DFT results

Sr₂Ca₄P₃At₃ (C2/m); PET-MAD-S 1.6+D3(BJ) (machine-learned potential); B0: 30 GPa
NiPt₃Si₈ (Pm3̄m); r²SCAN; B0: 160 GPa
NbMnRuIr (F4̄3m); PBEsol; B0: 246 GPa
Mg₂CdZnO₄ (P4̄m2); SevenNet-0 (machine-learned potential); B0: 112 GPa
B₂NP (I4̄2d); PET-MAD-S 1.6 (machine-learned potential); B0: 238 GPa
ScCdAu₄ (F4̄3m); MACE-MPA-0 (machine-learned potential); B0: 100 GPa
Na₂ThBr₃Cl₃ (P31m); vdW-DF2; B0: 13 GPa
Y2VFeO2Se4 (C2/m); PBEsol; B0: 104 GPa